r2SCAN+U gives AgFe2OF5 in Amm2 a largest atomic moment of 3.86 μB, a magnetisation of 0.00 T and a lead of parallel spins over the best other order of -210.4 meV per magnetic atom.